DFT results

compound  space group  system  method  calculated band-gap energy [eV]  observed
monoclinic Ba3Cu4Sb4  C2/m, monoclinic  -  HISS  0.00  -
Co2NiAg  I4/mmm  (100) surface, 3.6 Å film  DFT-HSE06  0.00  -
AgVF6  C2/m  (100) surface, 11.8 Å film  DFT-HSE06  2.08  -
monoclinic Ni5Co5Cu  Cm, monoclinic  -  DFT-HSE06  0.00  -
tetragonal Y4AgIn(110)  P4/mmm, tetragonal  7.5-Å-thick slab  HISS  0.00  -
monoclinic Li2CaBr4  C2/m, monoclinic  -  DFT (LDA)  4.37  -
monoclinic Ba3NF3  P21/m, monoclinic  -  r2SCAN+D3(BJ)-ATM+SOC  1.55  -
orthorhombic AuAg2(100)  Immm, orthorhombic  5.7-Å-thick slab  r2SCAN+SOC  0.00  -
CsCl-type VRu(110)  -  4.2-Å-thick slab  DFT-r2SCAN  0.00  bulk VRu (CsCl type, Pm-3m): band gap = 0 eV (a metal, no gap)
Hf3Pd2NiGaAl2  Amm2  -  HISS  0.00  -
filled β-Mn-type Mo3Pt2N  -  -  DFT-HSE06  0.00  -
trigonal Ba2Sr3Nb4O15  P3m1, trigonal  -  r2SCAN0  5.25  -
orthorhombic SrAu2SiSe4(100)  I222, orthorhombic  13.1-Å-thick slab  SCAN+rVV10  1.96  -
tetragonal Ta3Nb4Rh(110)  P4/mmm, tetragonal  9.2-Å-thick slab  HISS  0.00  -
AgSbO2  P21/m  -  DFT-HSE06  2.40  -
FePt5  P-62m  (10-10) surface, 16.5 Å film  HSE03  0.00  -
orthorhombic NiCuAl(001)  Cmcm, orthorhombic  5.7-Å-thick slab  DFT (LDA)  0.00  -
trigonal SrCa2Te3(10-10)  P-3m1, trigonal  11.8-Å-thick slab  DFT (LDA)  0.98  -
rhombohedral Zr2GaB  R-3m, rhombohedral  -  HISS  0.00  -
rhombohedral Ca3Ag7Zn2  R-3m, rhombohedral  -  DFT-HSE06  0.00  -
trigonal BaCaAu2As2  P-3m1, trigonal  -  HSEsol+SOC  0.00  -
trigonal Nb5MoN6  P-31m, trigonal  -  DFT-r2SCAN  0.00  -
monoclinic NiAuSn3  P21/c, monoclinic  -  DFT-HSE06  0.00  -
tetragonal MnCu3Al4(110)  P4/mmm, tetragonal  10.3-Å-thick slab  DFT (LDA)  0.00  -